rock-salt NSc (001) surface, 15.8 Å film by DFT-LDA -> WF 3.82 eV
ordered In0.5Al0.5N (No. 156), substitutional Mg impurity at the Al site (MgAl), 1 in 9 by DFT-LDA (remark: doubtful: it includes the strain energy of another functional's geometry) -> substitution energy E_sub 2.30 eV
L12 MnNi3 (111) surface, 6.2 Å film by DFT (PBE) -> net magnetization 1.36 μ_B/atom
TiVSi4 (F222) by DFT (PBEsol) -> atomic volume 13.1 Å^3/atom
Na3Ag2F5 (Immm) by PBE+D3(BJ) (remark: doubtful: it includes the strain energy of another functional's geometry) -> ΔEf -2.00 eV atom⁻¹
PtPdSi2 (Pmc21), (010) surface, 12.2 Å film by revPBE (remark: doubtful: it includes the strain energy of another functional's geometry) -> surface formation energy 1.75 J m-2
ordered Cd0.1Hg0.7Zn0.2Te (No. 1) by PET-OMAD-S (machine-learned potential) -> ΔEf -0.21 eV atom⁻¹
ReRu (11-20) surface (No. 166), 9.5 Å film by DFT (PBEsol) -> mean density of states in a window of roughly ±0.2 eV centred on EF 1.015 states/eV per atom
CHf2N2Zr (No. 156), substitutional S impurity at the C site (SC), 1 in 4 by PET-MAD-S 1.6 (machine-learned potential) -> substitution energy E_sub 0.55 eV
COSSi2 (No. 9) by DFT (PBEsol) -> calculated largest Eg near the Fermi energy 2.658 eV, calculated E_LUMO − E_HOMO 2.658 eV
O12ReW3 (No. 123), substitutional H impurity at the O site (HO) (site 2 of 5), 1 in 24 by DFT (PBEsol) -> mean density of states in a window of roughly ±0.4 eV centred on EF 0.152 states/eV per atom
Bi4Sb2Te9, substitutional Ti impurity at the Sb site (TiSb) in a sheet, 1 in 4 by DFT-LDA (remark: doubtful: the moment doesn't fit the electron count, so bands are partly filled on this k-mesh) -> total magnetic moment per cell 0.879 μB, largest on-site spin moment 0.665 μB
FeB-type TiSi (Pnma) by revPBE -> mean density of states in a window of roughly ±0.2 eV centred on EF 0.311 states/eV per atom
ordered Ga0.625Al0.375N (No. 156), neutral missing Ga atom (VGa) (site 5 of 5), 48-atom cell by DFT (PBE) -> total magnetic moment per cell 3 μB, largest on-site spin moment 0.538 μB
BiSbSe2Te (R-3m), sheet, 2 layers by PBE+D3(BJ) -> harmonic mean of the directional hole effective masses 0.306 m₀
S2W, neutral S antisite on the W site (SW) in a sheet, 36-atom cell by DFT (PBE) -> electron affinity χ 4.79 eV
ordered SnPtS3.5Se0.5 (No. 8), two-dimensional (2D) nanosheet, 2 layers by PBE+D3(BJ) -> harmonic mean of the directional hole effective masses 0.955 m₀
InGaAl2O6 (R3), neutral O interstitial, 40-atom cell by DFT (PBEsol) -> displacement d_max of the most displaced host atom 0.771 angstrom
As2In3P (010) surface (No. 44), 19.2 Å film by optB88-vdW (remark: doubtful: it includes the strain energy of another functional's geometry) -> surface formation energy 0.60 J m-2
ordered LiTa0.5Nb0.5O3 (No. 146), neutral missing Li atom (VLi) (site 2 of 2), 40-atom cell by DFT (PBEsol) -> total magnetic moment per cell 1 μB, largest on-site spin moment 0.082 μB
BaO6PbZr2 (No. 38), neutral interstitial Ba (Ba_i), 30-atom cell, from the pure elements by DFT-LDA (remark: doubtful: it includes the strain energy of another functional's geometry) -> E_f 0.62 eV
GeSiO4 (Cmmm), (010) surface, 6.1 Å film by HSE06@PBE -> electron affinity χ 4.93 eV
Al4Ni3 (No. 12) by AM05 (remark: doubtful: it includes the strain energy of another functional's geometry) -> ΔEf -0.34 eV atom⁻¹
AlCu (No. 123), neutral interstitial H (H_i), 32-atom cell, Al-rich by DFT (PBEsol) (remark: doubtful: it includes the strain energy of another functional's geometry) -> E_f 0.80 eV